## antiparallel bilayer of CdI2-type ZnBr2 on PtSe2 midway between AbC AcB and AbC BaC stacking, sites lettered from the bottom, anions in capitals, strained to a common lattice
optB86b-vdW results
remark: not checked against measurements; sensitive to the choice of valence shells
relative stacking energy (AbC AcB set to zero): 12.09 meV per unit cell
d_int (distance between the layers' facing atomic planes): 3.273 Å